Calculated properties

Formula, Space group, Theory, Result
Eu11Cd6Sb12, #12, r2SCAN+rVV10, Eu 5d PDOS at E_F (states/eV/Eu atom) 0.074; Eu 4f PDOS at E_F (states/eV/Eu atom) 0.26; Cd 4d PDOS at E_F (states/eV/Cd atom) 0.002; Sb 5s PDOS at E_F (states/eV/Sb atom) 0.004; Sb 5p PDOS at E_F (states/eV/Sb atom) 0.058
KPuBr4, #12, r2SCAN+rVV10 shifted to the HSE06 gap, refractive index extrapolated to infinite wavelength 1.73; ε_∞ 2.99; RI at 589 nm 1.76; birefringence Δn at long wavelengths 0.063; optical birefringence at 589 nm 0.068; Abbe number (ν_d) 36
BaCa2Mg2, P4/mbm, r2SCAN meta-GGA, EFG tensor eigenvalue V_zz for Ba 7.24 ×10²¹ V/m²; (V_xx − V_yy)/V_zz at the Ba site 0.00; size of the Ba NMR quadrupolar coupling C_Q 41.3 MHz; maximum barium nuclear quadrupole resonance (NQR) frequency 20.7 MHz; EFG tensor eigenvalue V_zz for Ca 1.39 ×10²¹ V/m²; (V_xx − V_yy)/V_zz at the Ca site 0.89
C28H46Mn, #2, r2SCAN+rVV10 shifted to the HSE06 gap, refractive index extrapolated to infinite wavelength 1.63; ε_∞ 2.64; RI at 589 nm 1.64; birefringence Δn at long wavelengths 0.027; optical birefringence at 589 nm 0.033; Abbe number (ν_d) 54
Zr3RuIr2Ga3, #189, r2SCAN meta-GGA, elastic shear modulus 74.4 GPa; Young's modulus E 196 GPa; Poisson's ratio σ 0.32; mass density 10.6 g/cm³; B 174 GPa; elastic anisotropy (universal index) 0.22
SiBCNH3Cl5, #11, r2SCAN+rVV10 shifted to the HSE06 gap, refractive index extrapolated to infinite wavelength 1.67; ε_∞ 2.78; RI at 589 nm 1.69; birefringence Δn at long wavelengths 0.070; optical birefringence at 589 nm 0.074; Abbe number (ν_d) 51
CeIrAlH2, #194, r2SCAN meta-GGA, volume-normalised absorption cross-section of a small spherical particle in water over 400–700 nm 20 μm²/μm³; volume-normalised absorption cross-section of a small spherical particle in water over 700–1350 nm 8.7 μm²/μm³
LaScO2S, #99, r2SCAN meta-GGA, B_0 99 GPa